Simulation summary

At the BEEF-vdW on rev-vdW-DF2 geometries level, an ordered monolayer of the carboxylic acid C8H8O2 (R-COOH → RCOO* + H*, R = benzyl, H* on a surface anion) on bare AlN(10-10) (3.24 molecules per nm², 1 per cell) (remark: not checked against measurements) shows a reaction energy per molecule relative to the uncoated surface and gas-phase molecules (negative = favorable) of -4.68 eV.
At the r²SCAN+rVV10 on rev-vdW-DF2 geometries level, an ordered monolayer of the amine C4H11N (R-NH2 → RNH2*, R = butyl) on clean Ir(111) (4.49 molecules/nm², 2 per cell) (remark: not checked against measurements; a thicker slab probably binds a little more strongly) shows a reaction energy per molecule relative to the uncoated surface and gas-phase molecules (negative = favorable) of -1.48 eV.
According to rev-vdW-DF2, an ordered monolayer of the phosphonic acid C11H26NO3P (R-PO(OH)2 → RPO3H* + ½ H2, R = 11-aminoundecyl) on clean Rh(111) (4.6 molecules/nm², 2 per cell) (remark: not checked against measurements) has a reaction energy per molecule relative to the uncoated surface and gas-phase molecules (negative = favorable) of -2.42 eV, an energy change per unit area on reaction of the gas with the uncoated surface (negative if energy is released) of -11.1 eV/nm² and a work function of the bare surface of 5.46 eV.
According to rev-vdW-DF2, an ordered monolayer of the carboxylic acid C12H24O3 (R-COOH → RCOO* + H*, R = 11-hydroxyundecyl, H* on a surface anion) on rutile SnO2, clean (110) surface (4.66 molecules/nm², 2 per cell) (remark: not checked against measurements; sensitive to the slab's thickness; not every molecule is bonded to the surface; protons moved, so the layer isn't quite the equation's product) has a reaction energy per molecule relative to the uncoated surface and gas-phase molecules (negative = favorable) of -2.78 eV and an energy change per unit area on reaction of the gas with the uncoated surface (negative if energy is released) of -13.0 eV/nm².
At the optB88-vdW on rev-vdW-DF2 geometries level, an ordered monolayer of the sulfonic acid C6H6O3S (R-SO3H → RSO3* + H*, R = phenyl, H* on a surface anion) on bare tetragonal SrTiO3(001), SrO-ended (3.3 molecules/nm², 1 per cell) (remark: not checked against measurements) shows a reaction energy per molecule relative to the uncoated surface and gas-phase molecules (negative = favorable) of -3.39 eV.
At the BEEF-vdW on rev-vdW-DF2 geometries level, an ordered monolayer of the carboxylic acid C3H6O2 (R-COOH → RCOO* + ½ H2, R = ethyl) on bare Ta(110) (4.35 molecules per nm², 1 per cell) (remark: not checked against measurements; a carboxylate has bent over, and binds through its carbon too) shows a reaction energy per molecule relative to the uncoated surface and gas-phase molecules (negative = favorable) of -2.84 eV.